First-principles data

Calculations on the Mössbauer hyperfine parameters of 119Sn in BaMgScSn₂ (space group I4̄m2) with r2SCAN yield an isomer shift (IS) at the Sn site relative to CaSnO₃ or SnO₂ of 1.92 mm/s, a quadrupolar splitting for Sn of 1.86 mm/s, a zz component of the Sn electric-field-gradient tensor in its principal axis system of -20.2 ×10²¹ V/m² and a η of the EFG at Sn of 0.84.